DFT results

1. baddeleyite (ZrO$_{2}$), substitutional N impurity at the O site next to a substitutional Y impurity at the Zr site (NO–YZr), charge +1, spin 1/2, on the O site with 3 Zr at a mean 2.09 Å, about C1 symmetry, nucleus: Zr with 7 O at 2.04 to 2.30 Å, 3.14 Å from the atom with the most spin: PBEsol on HSE06 geometries (remark: the isotropic part is numerically unsure by about 3 MHz; the isotropic part lacks core polarization) isotropic ⁹¹Zr hyperfine coupling a -18.4 MHz